Relaxed structures from a DFT study of N on Ge's site next to Sn on Ge's site in Ge (Fd-3m); at the measured lattice

They can include metastable forms, forms that only their symmetry keeps from distorting, and reference structures, such as a clean host or a free molecule. Many lattices were held, and may come from another functional. Learned potentials proposed many of the starting structures, and made any amorphous part.

A supercell with the defect (62 Ge, 1 N and 1 Sn atoms, net moment 1 μB), relaxed in r2SCAN:
64
Lattice="-11.3141 0.0001 0 -0.0001 11.3155 0 0 0 -11.3156" pbc="T T T"
Sn -4.767 6.548 -10.79
Ge -2.286 9.029 -10.787
Ge -10.636 0.679 -10.614
Ge -4.95 0.711 -10.608
Ge -7.769 3.545 -10.613
Ge -2.089 3.509 -10.609
Ge -10.604 6.364 -10.608
Ge -7.806 9.227 -10.609
Ge -0.761 7.77 -9.259
Ge -3.545 10.555 -9.259
Ge -6.357 2.131 -9.201
Ge -0.694 2.103 -9.192
Ge -3.441 4.938 -9.181
Ge -9.184 4.958 -9.201
Ge -6.377 7.874 -9.181
Ge -9.211 10.621 -9.192
Ge -7.777 0.713 -7.782
Ge -2.125 0.672 -7.808
Ge -10.601 3.538 -7.782
Ge -4.946 3.545 -7.788
Ge -7.77 6.369 -7.788
Ge -2.088 6.364 -7.752
Ge -10.642 9.19 -7.808
Ge -4.95 9.227 -7.752
Ge -9.186 2.128 -6.371
Ge -3.524 2.117 -6.361
Ge -6.356 4.958 -6.373
Ge -9.197 7.791 -6.361
Ge -3.53 7.785 -6.365
Ge -0.702 10.613 -6.376
Ge -0.693 4.948 -6.346
Ge -6.367 10.622 -6.346
Ge -10.602 0.712 -4.956
Ge -7.776 3.538 -4.957
Ge -4.95 6.365 -4.954
Ge -2.114 9.201 -4.952
Ge -4.945 0.68 -4.922
Ge -2.125 3.564 -4.916
Ge -10.635 6.37 -4.922
Ge -7.75 9.19 -4.916
Ge -6.366 2.104 -3.549
Ge -0.703 2.133 -3.54
Ge -9.211 4.948 -3.549
Ge -3.545 5.016 -3.483
Ge -6.299 7.77 -3.483
Ge -0.752 7.789 -3.492
Ge -9.181 10.613 -3.54
Ge -3.526 10.563 -3.492
Ge -4.95 3.51 -2.154
Ge -7.805 6.365 -2.154
Ge -7.75 0.672 -2.118
Ge -2.114 0.708 -2.13
Ge -10.642 3.564 -2.118
Ge -10.607 9.201 -2.13
Ge -2.285 6.543 -1.957
Ge -4.772 9.03 -1.958
Ge -6.376 4.939 -0.801
N -3.45 7.865 -0.793
Ge -9.197 2.117 -0.718
Ge -3.53 2.121 -0.713
Ge -0.76 5.016 -0.697
Ge -9.193 7.785 -0.713
Ge -6.299 10.555 -0.697
Ge -0.752 10.563 -0.717

A supercell with the defect (62 Ge, 1 N and 1 Sn atoms, net moment 1 μB), relaxed in HSE06:
64
Lattice="-11.3141 0.0001 0 -0.0001 11.3155 0 0 0 -11.3156" pbc="T T T"
Sn -4.76 6.555 -10.798
Ge -2.292 9.024 -10.796
Ge -10.635 0.68 -10.613
Ge -4.951 0.708 -10.607
Ge -7.768 3.546 -10.611
Ge -2.091 3.513 -10.609
Ge -10.606 6.364 -10.607
Ge -7.802 9.224 -10.61
Ge -0.765 7.773 -9.263
Ge -3.542 10.551 -9.263
Ge -6.359 2.128 -9.199
Ge -0.696 2.106 -9.194
Ge -3.446 4.943 -9.185
Ge -9.187 4.956 -9.199
Ge -6.372 7.869 -9.185
Ge -9.208 10.62 -9.194
Ge -7.779 0.711 -7.779
Ge -2.125 0.671 -7.809
Ge -10.604 3.536 -7.779
Ge -4.948 3.546 -7.789
Ge -7.768 6.367 -7.789
Ge -2.091 6.366 -7.756
Ge -10.643 9.19 -7.809
Ge -4.949 9.224 -7.756
Ge -9.189 2.125 -6.368
Ge -3.525 2.119 -6.363
Ge -6.359 4.956 -6.37
Ge -9.195 7.79 -6.363
Ge -3.532 7.783 -6.366
Ge -0.704 10.611 -6.375
Ge -0.695 4.951 -6.349
Ge -6.364 10.62 -6.349
Ge -10.605 0.709 -4.952
Ge -7.778 3.536 -4.954
Ge -4.95 6.364 -4.952
Ge -2.116 9.199 -4.952
Ge -4.945 0.681 -4.923
Ge -2.125 3.565 -4.915
Ge -10.633 6.369 -4.923
Ge -7.749 9.19 -4.915
Ge -6.364 2.107 -3.547
Ge -0.704 2.132 -3.539
Ge -9.208 4.951 -3.547
Ge -3.542 5.019 -3.479
Ge -6.295 7.773 -3.479
Ge -0.752 7.788 -3.492
Ge -9.182 10.611 -3.539
Ge -3.527 10.564 -3.492
Ge -4.949 3.513 -2.151
Ge -7.801 6.366 -2.151
Ge -7.749 0.672 -2.118
Ge -2.116 0.708 -2.127
Ge -10.643 3.566 -2.118
Ge -10.606 9.199 -2.127
Ge -2.29 6.55 -1.954
Ge -4.764 9.026 -1.954
Ge -6.372 4.943 -0.796
N -3.452 7.863 -0.794
Ge -9.195 2.119 -0.717
Ge -3.532 2.123 -0.711
Ge -0.764 5.019 -0.7
Ge -9.192 7.783 -0.711
Ge -6.295 10.551 -0.7
Ge -0.752 10.563 -0.716

A supercell with the defect (62 Ge, 1 N and 1 Sn atoms, net moment 1 μB), relaxed in PBEsol:
64
Lattice="-11.3141 0.0001 0 -0.0001 11.3155 0 0 0 -11.3156" pbc="T T T"
Sn -4.756 6.558 -10.796
Ge -2.292 9.023 -10.799
Ge -10.635 0.679 -10.612
Ge -4.952 0.71 -10.606
Ge -7.77 3.545 -10.609
Ge -2.091 3.511 -10.61
Ge -10.604 6.363 -10.606
Ge -7.804 9.224 -10.61
Ge -0.766 7.771 -9.267
Ge -3.544 10.549 -9.267
Ge -6.36 2.128 -9.199
Ge -0.697 2.105 -9.193
Ge -3.442 4.942 -9.183
Ge -9.187 4.955 -9.199
Ge -6.373 7.873 -9.183
Ge -9.209 10.618 -9.193
Ge -7.779 0.709 -7.779
Ge -2.126 0.667 -7.81
Ge -10.605 3.535 -7.779
Ge -4.951 3.545 -7.789
Ge -7.77 6.364 -7.789
Ge -2.089 6.366 -7.753
Ge -10.647 9.189 -7.81
Ge -4.949 9.226 -7.753
Ge -9.19 2.125 -6.368
Ge -3.523 2.12 -6.365
Ge -6.359 4.955 -6.37
Ge -9.194 7.792 -6.365
Ge -3.531 7.784 -6.366
Ge -0.704 10.612 -6.376
Ge -0.695 4.949 -6.347
Ge -6.365 10.62 -6.347
Ge -10.606 0.709 -4.952
Ge -7.779 3.535 -4.953
Ge -4.952 6.363 -4.953
Ge -2.116 9.199 -4.952
Ge -4.947 0.682 -4.923
Ge -2.127 3.565 -4.913
Ge -10.632 6.368 -4.923
Ge -7.75 9.189 -4.913
Ge -6.366 2.107 -3.544
Ge -0.704 2.133 -3.54
Ge -9.207 4.949 -3.544
Ge -3.542 5.023 -3.478
Ge -6.292 7.773 -3.478
Ge -0.75 7.787 -3.494
Ge -9.182 10.612 -3.54
Ge -3.528 10.566 -3.494
Ge -4.949 3.513 -2.151
Ge -7.802 6.366 -2.151
Ge -7.749 0.667 -2.117
Ge -2.116 0.708 -2.128
Ge -10.647 3.566 -2.117
Ge -10.607 9.199 -2.128
Ge -2.289 6.553 -1.954
Ge -4.762 9.026 -1.954
Ge -6.37 4.945 -0.795
N -3.442 7.873 -0.803
Ge -9.194 2.12 -0.72
Ge -3.532 2.122 -0.711
Ge -0.765 5.022 -0.699
Ge -9.192 7.783 -0.711
Ge -6.292 10.55 -0.699
Ge -0.75 10.565 -0.715

A supercell with the defect (62 Ge, 1 N and 1 Sn atoms, net moment 1 μB), relaxed in RPBE:
64
Lattice="-11.3141 0.0001 0 -0.0001 11.3155 0 0 0 -11.3156" pbc="T T T"
Sn -4.76 6.555 -10.796
Ge -2.287 9.029 -10.791
Ge -10.633 0.681 -10.614
Ge -4.951 0.71 -10.607
Ge -7.769 3.546 -10.61
Ge -2.09 3.512 -10.611
Ge -10.604 6.364 -10.607
Ge -7.803 9.225 -10.611
Ge -0.764 7.774 -9.264
Ge -3.541 10.551 -9.264
Ge -6.36 2.127 -9.198
Ge -0.697 2.105 -9.192
Ge -3.446 4.941 -9.183
Ge -9.187 4.955 -9.198
Ge -6.374 7.869 -9.183
Ge -9.21 10.619 -9.192
Ge -7.779 0.709 -7.779
Ge -2.127 0.669 -7.809
Ge -10.605 3.535 -7.779
Ge -4.949 3.545 -7.789
Ge -7.769 6.365 -7.789
Ge -2.089 6.367 -7.754
Ge -10.646 9.188 -7.809
Ge -4.948 9.226 -7.754
Ge -9.19 2.125 -6.368
Ge -3.524 2.12 -6.364
Ge -6.36 4.955 -6.37
Ge -9.194 7.791 -6.364
Ge -3.532 7.783 -6.366
Ge -0.704 10.611 -6.374
Ge -0.696 4.948 -6.347
Ge -6.366 10.62 -6.347
Ge -10.605 0.709 -4.952
Ge -7.779 3.535 -4.953
Ge -4.951 6.364 -4.953
Ge -2.117 9.198 -4.951
Ge -4.946 0.683 -4.925
Ge -2.127 3.564 -4.913
Ge -10.631 6.369 -4.925
Ge -7.75 9.188 -4.913
Ge -6.367 2.106 -3.545
Ge -0.704 2.131 -3.539
Ge -9.208 4.948 -3.545
Ge -3.54 5.021 -3.479
Ge -6.294 7.775 -3.479
Ge -0.75 7.783 -3.494
Ge -9.183 10.611 -3.539
Ge -3.532 10.566 -3.494
Ge -4.948 3.513 -2.153
Ge -7.802 6.367 -2.153
Ge -7.75 0.669 -2.116
Ge -2.117 0.707 -2.127
Ge -10.645 3.565 -2.116
Ge -10.608 9.199 -2.127
Ge -2.284 6.546 -1.958
Ge -4.768 9.031 -1.958
Ge -6.372 4.942 -0.794
N -3.442 7.873 -0.802
Ge -9.194 2.12 -0.719
Ge -3.532 2.123 -0.711
Ge -0.764 5.021 -0.702
Ge -9.192 7.783 -0.711
Ge -6.294 10.552 -0.702
Ge -0.75 10.565 -0.711
